Calculated properties

When Rb2VI4Br2 (C2/m) is calculated with r2SCAN+U+rVV10, the site moments (V) is 1.20 μB, the site moments (I) is -0.03 μB and the site moments (Br) is -0.08 μB.
We ran r2SCAN+rVV10 on C3H5CdCl3N2 (C2/c) and found that its electron density of states mass is 4.5 m_e, its effective density of conduction states at 300 K is 2.4e+20 per cm³, its distance to the next conduction band is 0.00 eV, its hole mass is 2.3 m_e, its hole density of states mass is 5.3 m_e and its effective density of valence states at 300 K is 3.1e+20 per cm³.
When Ag2Al (P21/m, No. 11) is calculated with r²SCAN, the interband ε2 (3 eV) is 12 and the interband ε2 (5 eV) is 3.2.
We ran r²SCAN on AgAu6Al (P4/mmm, No. 123) and found that its resistivity times mean free path along worst axis is 10.3 ×10⁻¹⁶ Ω m².
When Mg3Rh2Ga3 (Cmcm, No. 63) is calculated with r²SCAN, the resistivity times mean free path along worst axis is 17.4 ×10⁻¹⁶ Ω m².
When Ca3NiAl3Sn2 (P-62m, No. 189) is calculated with r²SCAN, the unscreened plasma energy of free electrons is 3.34 eV, the least unscreened plasma energy over polarisations is 2.97 eV, the lowest plasmon is 13.28 eV, the plasmonic quality −ε1/ε2 at 633 nm is 0.07, the sunlight absorbed by an opaque piece is 45 % and the daylight through a 10 nm film is 24 %.
When Zr2Te2Se (P-3m1) is calculated with r2SCAN+rVV10, the reflectance (450 nm) is 41 %, the reflectance (550 nm) is 41 %, the reflectance (633 nm) is 45 % and the reflectance (650 nm) is 44 %.
When ZnMn(SeO4)2 (I-4m2) is calculated with HSE, the calculated least direct gap is 3.52 eV.